Calculated properties

clean (111) surface of rhodium, band of the in-plane vibration of H bonded to three Rh (the lower in wavenumber of 2 such; 2 modes per cell) at the reacting site after the step H2 → H* + H* (H2 dissociates at a bond to H), computational cell 1.0 nm² in area by PBEsol (remark: such values missed their lab check in r2SCAN+rVV10; the product may have lower forms) -> harmonic wavenumber (intensity-weighted mean) 773 cm-1
clean (0001) surface of ruthenium, gain peak (mostly the umbrella of CH3 bonded to C) in the infrared difference spectrum (after less before, reacting groups only, field normal to the surface, 20 cm-1 line width) of the step Cu(acac)2 → Cu(acac)* + acac*, computational cell 1.0 nm² in area by r²SCAN+rVV10 (remark: such values missed their lab check in r2SCAN+rVV10; the product may have lower forms) -> harmonic wavenumber 1359 cm-1
β-Si3N4(0001) with 6.0 NH2 and 6.0 NH per nm², band of the scissor of NH2 bonded to Si (one mode per cell) at the reacting site after the step N-HfCl2(NH2)* + NH3 → N-HfCl(NH2)2* + HCl (earlier: HfCl4 binds at N-H and loses Cl as HCl, then NH3 replaces the grafted group's Cl with NH2, releasing HCl), 1.5 nm² cell by rev-vdW-DF2 (remark: such values missed their lab check in r2SCAN+rVV10; the product may have lower forms) -> harmonic wavenumber 1557 cm-1
4H-CSi, P-for-Si substitution adjacent to a Mg-for-Si substitution (P_Si–Mg_Si), 4H polytype, charge -1, C1 symmetry, local vibrational mode: the 2nd highest of 2, mostly of atoms other than the defect's P, in a phonon gap by r²SCAN (remark: its lab check passed, but had no case like this) -> harmonic wavenumber 677 cm-1, harmonic wavenumber (¹³C in place of ¹²C at a C 1.74 Å from the defect's P) 661 cm-1
α-cristobalite SiO₂(101) surface with 4.9 single silanol groups per nm², band of the O-H stretch of OH bonded to Hf (one mode per cell) at the reacting site after the step Hf-O-H* + AlMe3 → Hf-O-AlMe2* + CH4 (earlier: HfCl4 binds at O-H and loses Cl as HCl, then H2O replaces the grafted group's Cl with OH, releasing HCl (three times)), computational cell 1.6 nm² in area by PBEsol (remark: such values missed their lab check in r2SCAN+rVV10; the product may have lower forms) -> harmonic wavenumber 3764 cm-1
MgO in Fm-3m, F on O's site next to interstitial H, charge 0, C3v symmetry, local vibrational mode: the 2nd highest of 2 by PBEsol at r²SCAN's lattice -> harmonic wavenumber 1296 cm-1
amorphous InGaZnO4 with 6.9 OH per nm², band of the symmetric C-H stretch of CH3 bonded to N (2 modes per cell) at the reacting site before the step O-H* + O-SiMe2(NMe2)* → (O)2SiMe2* + HNMe2 (earlier: SiMe2(NMe2)2 binds at O-H and loses NMe2 as HNMe2), 1.2 nm² cell by rev-vdW-DF2 (remark: such values missed their lab check in r2SCAN+rVV10; one small patch, and a learned potential made the glass) -> harmonic wavenumber (intensity-weighted mean) 2888 cm-1
α-GaN, Be interstitial adjacent to a Ca-for-Ga substitution (Beᵢ–Ca_Ga), charge +1, C1 but nearly Cs symmetry, local vibrational mode: the highest of 9 found about its light atoms, mainly a stretch of N-Be by PBEsol at r²SCAN's lattice (remark: further local modes may be missing) -> harmonic wavenumber 977 cm-1
monoclinic ZrO2 in P21/c, Hf on Zr's site next to N on O's site, charge +4, at a 3-fold site of O, C1 symmetry, local vibrational mode: the 2nd highest of 2, an asymmetric O-N-O stretch by PBEsol at r²SCAN's lattice (remark: its lab check passed, but had no case like this) -> harmonic wavenumber 942 cm-1
alpha-BeO, B-for-Be substitution (B_Be), charge -3, C1 symmetry, local vibrational mode: the only one, mainly a stretch of O-B by RPBE at r²SCAN's lattice (remark: its lab check passed, but had no case like this) -> harmonic wavenumber 1245 cm-1
clean (110) surface of molybdenum, band of the bend of CH bonded to two C and two Mo (mixed with the C-C stretch of CH bonded to two C and two Mo; the highest in wavenumber of 5 such; one mode per cell) at the reacting site after the step C5H5* → C5H4* + H* (earlier: Cp is adsorbed alone), computational cell 1.1 nm² in area by PBEsol (remark: such values missed their lab check in r2SCAN+rVV10; the product may have lower forms) -> harmonic wavenumber 1090 cm-1
2H-AlN, C-for-N substitution adjacent to a B-for-Al substitution (C_N–B_Al), charge +2, Cs symmetry, local vibrational mode: the highest of 2, shared by the defect's B and C by HSE06 at r²SCAN's lattice -> harmonic wavenumber 1202 cm-1